Computed values

Si-H oxidation step for SiGe in aqueous PAA (peracetic acid) modeled with the SiH(GeH3)2-H cluster, single-step oxidation in 1 M etchant, 3 extra water molecules treated explicitly | r2SCAN-D4/SMD//B3LYP-D4 (remark: this method missed its lab check; B3LYP-D4 and ωB97M-V disagree, so the saddle may be misplaced) | Gibbs energy barrier at 25 °C (largest rise from the reactants or any minimum reached first): 77.6 kJ/mol | log10 of the Eyring rate per bond in s⁻¹ (25 °C, 1 mol/L of etchant): -0.8
otherwise H-covered Si(001)-2×1 with unrebonded SB steps, reaction SiHCl3(g) → SiHCl2* + Cl* (dissociative adsorption) at two neighbouring atoms of a step's edge (bare Si and bare Si), 4.73 nm² cell | r2SCAN+rVV10 | length of the new Si-Si bond in the product: 2.35 Å | length of the new Cl-Si bond in the product: 2.09 Å
clean Si(001)-(2×1) surface with one Ga substituted just below the reaction site, reaction AsH3(g) → AsH2* + H* (dissociative adsorption) at the two atoms of one dimer (bare Si and bare Si), cell cross-section 2.36 nm² parallel to the surface | HSE06-D3(BJ)//r2SCAN+rVV10 (remark: not checked against measurements) | reaction energy (from the separated reactants to the product): -2.52 eV
amorphous In-Zn oxide (In:Zn = 1:1), Zn atom (bonded to 4 O; 2.49 Å from the defect) at interstitial H (charge +1; as a hydroxyl; nearest metals Zn at 2.5 Å, Zn at 2.5 Å, In at 2.8 Å, In at 2.9 Å and In at 3.1 Å) | r2SCAN (remark: not checked against measurements; a learned potential made the glass; without the cell's charged background, about 0.2 eV higher per unit of positive charge; with the core hole its sign may differ) | initial-state Zn 1s binding-energy shift (relative to its element's mean in the defect-free film): 0.03 eV | initial-state Zn 1s binding-energy shift (relative to the same atom without the defect): 0.14 eV
Cu [Fm-3m], Si_Cu–S_Cu defect pair, supercell of 108 sites, pair distance 3.79 Å, ideal sites 3.57 Å apart, 4 shared host neighbours | RPBE on rescaled r2SCAN geometries (remark: the same calculation in r2SCAN missed its lab check on indium's pairs in Cu and Ag) | binding energy (positive if they attract): 0.055 eV
Al:Hf0.5Zr0.5O2 in the antipolar Pbca phase, 6.25 cation% Al, with compensating V_O on 1.56% of O sites, coherent with the (001) plane of the polar phase at -2% biaxial strain, in its own most stable orientation, one SQS supercell (Hf15Zr15Al2O63) | r2SCAN (remark: not checked against measurements) | energy relative to the polar Pca21 film: -19.1 meV per formula unit
aqueous-phase [Mn(NH3)(OH)(H2O)4]2+, octahedral environment, total spin 2 | B3LYP-D4/C-PCM with no outer waters | O-H bond length of the most positive H: 0.974 Å | zero-point energy: 394.7 kJ/mol | coordination number of Mn: 6
amorphous HfO2 bearing 6.7 OH groups per square nanometer, surface Hf atom (bonded to 6 O, and to Cl of the adsorbate; 1.3 Å below the adsorbate-free surface's top heavy atom) beside reacted Si(nPr)Cl3 (split into C3H7Cl2Si (on O) and Cl (on Hf)), θ = 0.84 nm⁻² | PBEsol ΔSCF on r2SCAN+rVV10 geometries (remark: its lab check passed, but had no case like this; one small patch, and a learned potential made the glass; other products may be lower; less sure for a transition metal in a compound) | core-level Hf 4f7/2 binding-energy shift (relative to the substrate's own line): 0.84 eV
gaseous Ir(EtCp)(C2H4)2, name: (ethylcyclopentadienyl)bis(ethylene)iridium | ωB97M-V//ωB97X-D3(BJ) | C 2p share of the orbital emptied by vertical ionization: 75 % | Ir 5d share of the orbital emptied by vertical ionization: 18 % | H 1s share of the orbital emptied by vertical ionization: 4 % | root-mean-square radius of the orbital emptied by vertical ionization: 2.2 Å
(110) face of bare tungsten, ordered monolayer of the carboxylic acid C12H24O2 (R-COOH → RCOO* + ½ H2, R = undecyl), Γ = 4.04 molecules nm⁻², 2/cell | rev-vdW-DF2 (remark: this kind of calculation missed its lab check; such tilts were far too large) | mean tilt of the tails from the surface normal: 45 degrees
am-In2O3, 10 non-hydroxyl O atoms (those within 4 Å of the defect) at interstitial H (charge +1; as a hydroxyl; nearest metals In at 2.5 Å, In at 2.6 Å, In at 2.9 Å, In at 3.1 Å and In at 3.3 Å) | r2SCAN (remark: not checked against measurements; a learned potential made the glass; the structure isn't a minimum in HSE06; without the cell's charged background, about 0.2 eV higher per unit of positive charge) | mean initial-state O 1s binding-energy shift (relative to the same atoms without the defect): 0.16 eV
wurtzite-type AlN with boron substituted on 4.17% of the cation sites, (0001) film, +1% biaxial strain, one Al46B2N48 SQS | LDA (remark: the same calculation in r2SCAN+rVV10 missed its lab check) | optical permittivity perpendicular to c: 4.52 | optical permittivity along c: 4.71
O(2×1)/Mo(110) with threefold-hollow adsorption at θ_O = 0.5, C atom (bonded to H, 2 C and Ru; one of 5 alike) of intact adsorbed RuCpEt(CO)2, θ = 0.89 nm⁻² | r2SCAN on r2SCAN+rVV10 geometries | Bader charge of C (ground state): -0.04 e | Bader charge of C (with the core hole, counting its charge): -1.26 e | adsorbate's gain of Bader electrons with the core hole (which overstates the charge transfer): 0.74 | range of the initial-state C 1s shifts over the like atoms (highest less lowest): 0.31 eV
clean (0001) surface of ruthenium, surface Ru atom (bonded to H and 9 Ru; level with the adsorbate-free surface's top heavy atom) beside reacted Ta(NMe2)5 (split into C8H24N4Ta (on Ru) and C2H6N (on Ru)), θ = 0.99 nm⁻² | r2SCAN+rVV10 (remark: other products may be lower) | bond length Ru-H: 1.97 Å | shortest bond length Ru-Ru: 2.56 Å | longest bond length Ru-Ru: 2.74 Å
pseudomorphic Pt on Ta(100) | rev-vdW-DF2 (remark: the same calculation in r2SCAN+rVV10 missed its lab check on wetting) | energy per atom to add monolayer 1 from the unstrained bulk metal (negative if it wets): -1.74 eV | energy per atom to add monolayer 2 from the unstrained bulk metal: -0.08 eV | energy per atom to add monolayer 3 from the unstrained bulk metal: 0.34 eV | change in surface energy from the first monolayer, against the bulk metal: -2.56 J/m² | energy per atom to bury the first monolayer under the substrate's top layer: 1.14 eV
pseudomorphic Pd/Hf(0001) | r2SCAN+rVV10 | biaxial misfit strain (positive if stretched) (against its own fcc (111)): 15.8 %
a Si dangling bond (backed by three N) near the interface of Si3N4 on the polar faces of GaN, 1.0 Å into the amorphous Si3N4 from interface 2, the N face, (000-1), of GaN against Si3N4, total charge 0, reaction: Si-H + H′2 → Si-H′ + HH′ | r2SCAN (remark: one path at one site in one model; not checked against measurements) | forward barrier: 1.76 eV | reverse barrier: 2.47 eV | reaction energy (final less initial state): -0.71 eV
CH3CHC adsorbed on Al-terminated γ-TiAl(110) | rev-vdW-DF2 (remark: this method missed its lab check) | formation energy (against CH4(g) and H2(g)): 2.54 eV
amorphous oxide of Ga and Zn in the atomic ratio 1:1, Ga atom (neighbours O at 1.83, 1.93, 1.98, 2.13 and 2.16 Å; nearest metal Ga at 2.99 Å; 3.9 Å from the defect) at an O vacancy (charge +1; the missing O was bonded to 2 Ga and 2 Zn; nearest metals Ga at 1.8 Å, Ga at 1.8 Å, Zn at 2.3 Å, Zn at 2.4 Å and Zn at 3.5 Å) | HSE06 on r2SCAN geometries (remark: a learned potential made the glass; this form is never the stable one in HSE06) | net s spin on the atom (in its PAW sphere): 0.006 electrons | net p spin on the atom (in its PAW sphere): 0.004 electrons | net d spin on the atom (in its PAW sphere): 0.000 electrons
InGaZnO4 in a low-density amorphous state at 5.53 g/cm³, O atom (bonded to 1 In and 3 Zn; 3.90 Å from the defect) at an O vacancy (charge 0; the missing O was bonded to 1 Ga and 3 Zn; nearest metals Zn at 1.7 Å, Ga at 1.8 Å, Zn at 2.2 Å, Zn at 3.3 Å and Zn at 3.5 Å) | r2SCAN (remark: such values missed their lab check; a learned potential made the glass; the sign means little, as η is near 1) | quadrupole coupling C_Q of ¹⁷O: -3.42 MHz | field-gradient asymmetry η: 0.97
quartz (SiO2) [P3_221], Cr_Si, charge 0, spin 1, about C2 symmetry, nucleus: Si with 4 O at 1.61 to 1.62 Å, 3.13 Å from the atom with the most spin, mean of 2 alike, the lower in isotropic coupling's size of 2 such | DD-PBE0 on HSE06 geometries | net spin on the atom (in its Voronoi cell): 0.004 electrons
reaction 2 Ru(acac)2(CO)2(g) + 8 H2(g) + 3 SiH4(g) → Ru2Si3(s) + 10 C2H4(g) + 4 CO(g) + 8 H2O(g), acac: acetylacetonate | RPBE//rev-vdW-DF2 (remark: this method missed its lab check, putting depositions too far uphill) | electronic reaction energy: -0.78 eV | reaction free energy with each gas at 1 bar (200 °C): -7.22 eV | reaction free energy with each gas at 1 bar (300 °C): -8.81 eV | reaction free energy with each gas at 1 bar (400 °C): -10.35 eV
the gas-phase dissociative electron attachment e⁻ + CoCl2Br → CoClBr⁻ + Cl | ωB97M-V//ωB97X-D3(BJ) (remark: not checked against measurements) | thermochemical threshold energy at 0 K: -0.97 eV
AlAgLi2 [F-43m] | PBEsol (remark: not checked against measurements) | Fermi surface area summed over both spins: 34.8 Å⁻² | mean Fermi velocity: 10.5 ×10⁵ m/s | density of states at the Fermi level: 0.320 states/(eV atom)